DFT results

Compound, Space group, Theory, Result
Bi2 Cs3 S6 Sc1, C2/m, r2SCAN+rVV10, mean Bader charge (Cs) 0.78 e; mean Bader charge (Bi) 1.38 e; mean Bader charge (Sc) 1.90 e; mean Bader charge (S) -1.17 e
ordered CsCd0.5Zn1.5F6, R-3m, DFT-r2SCAN, resistivity times mean free path along worst axis 72.2 ×10⁻¹⁶ Ω m²; spin polarisation of current -100 %